Computed values

DFT (r2SCAN) run on La2Pd5Si2 in P4/mmm, (113) facet finished: work function = 3.68 eV
hybrid DFT (HSE06) run on Mg3ZnO4 in I-43m finished: computed least direct gap = 5.59 eV, density = 4.47 g/cm³, energy above competing phases = 31 meV/atom
r2SCAN+rVV10 run on Ge8Te7Se in R3m finished: net moment = 0.00 μB/atom
DFT (r2SCAN) run on VW4Pb in I4/mmm finished: density = 15.33 g/cm³, cohesive energy = 6.48 eV/atom, states at Fermi level = 0.499 per eV per atom
r2SCAN+rVV10 run on K2Hg3S4 in Pbcn finished: energy of formation = -0.70 eV/atom
hybrid DFT (HSE06) run on Ir2SiO6 in Cmmm finished: energy of formation = -1.31 eV/atom
DFT (r2SCAN) run on MgFe17Zn8 in P4/m finished: density = 7.57 g/cm³, energy above competing phases = 41 meV/atom, cohesive energy = 3.56 eV/atom, states at Fermi level = 0.51 per eV per atom
HSEsol run on Cs24Sn7As2Te22Se in P1, NM calculation finished: energy of formation = -0.94 eV/atom
hybrid DFT (HSE06) run on La2Bi4Al3Ir3O18 in P-3 finished: computed least direct gap = 2.94 eV, computed band gap with spin-orbit coupling = 2.13 eV
DFT (r2SCAN) run on Ca2ZnAl2Si3 in P3m1 finished: energy of formation = -0.41 eV/atom
hybrid DFT (HSE06) run on ThAgAsO in P4/nmm finished: computed least direct gap = 0.69 eV, computed band gap with spin-orbit coupling = 0.22 eV
hybrid DFT (HSE06) run on Ga9Al7O24 in P1 finished: computed band gap = 5.30 eV
DFT (r2SCAN) run on Na3NiHfV3O12 in Ia-3 finished: volume = 12.2 Å³/atom
DFT (r2SCAN) run on Os4ZnAl6Si in P1 finished: electronic permittivity by r2SCAN = 18.75
DFT (r2SCAN) run on Ti3TaN2 in Cmcm, (100) surface finished: work function = 3.56 eV
DFT (r2SCAN) run on W4Mo in I4/mmm finished: bulk modulus = 312 GPa
PBEsol, on the structure from r2SCAN, of the electrons alone, at long wavelengths run on double perovskite Ca2GdTaO6 finished: birefringence = 0.037, refractive index = 2.145
DFT (r2SCAN) run on BaSc3Ru2Ge in I4/mmm finished: shear modulus = 22 GPa, Young's modulus = 51 GPa
hybrid DFT (HSE06) run on Cs4AgI3 in P4/mmm finished: computed band gap = 1.48 eV
DFT (r2SCAN) run on Mn3GeAs2 in P63/mmc finished: volume = 17.1 Å³/atom
rev-vdW-DF2 run on GaS in C2/m finished: net moment = 0.00 μB/atom
DFT (r2SCAN) run on Sc3Ti13C8 in P-3m1 finished: shear modulus = 68 GPa, Young's modulus = 174 GPa
DFT (r2SCAN) run on NaLi2In4Rh5F30 in P-3 finished: mean surface energy of the equilibrium shape = 0.64 J/m², share of the equilibrium shape on its main form of face = 49 %, flatness of the equilibrium shape = 1.84, elongation of the equilibrium shape = 1, formation energy of a 5 nm particle = -2.299 eV per atom
hybrid DFT (HSE06) run on Rb3YF6 in Ia-3 finished: computed band gap = 7.78 eV